When a triclinic V2Ni13(001) slab in P-1 (12.3 Å thick film) is calculated with HSE06 (remark: doubtful: it includes the strain energy of another functional's geometry), the surface energy σ is 2.40 J/m².
We ran PBEsol on an orthorhombic Ta5Rh(010) slab in Cmmm (13.6 Å thick film) and found that its surface energy σ is 3.03 J/m².
When an orthorhombic InScN2(010) slab in Pmc2_1 (18.3 Å thick film) is calculated with PET-OMat-S (machine-learned potential), the surface energy σ is 1.28 J/m².
We ran r²SCAN+SOC on a tetragonal Ta3Mo5(100) slab in I4mm (4.5 Å thick film) (remark: doubtful: it includes the strain energy of another functional's geometry) and found that its surface energy σ is 2.96 J/m².
When a rhombohedral FeIr2Pd(11-20) slab in R3m (8.1 Å thick film) is calculated with SOGGA (remark: doubtful: it includes the strain energy of another functional's geometry), the surface energy σ is 2.95 J/m².
We ran PET-OMat-S (machine-learned potential) on a monoclinic Ti3VC2N2(010) slab in C2/m (7.5 Å thick film) and found that its surface energy σ is 2.71 J/m².
We ran r²SCAN+rVV10+SOC on a tetragonal CaScAu4(101) slab in P4/mmm (13.3 Å thick film) (remark: doubtful: it includes the strain energy of another functional's geometry) and found that its surface energy σ is 1.47 J/m².
When a trigonal FeCoNi2(11-20) slab in P-3m1 (3.7 Å thick film) is calculated with MEAM (force field), the surface energy σ is 2.07 J/m².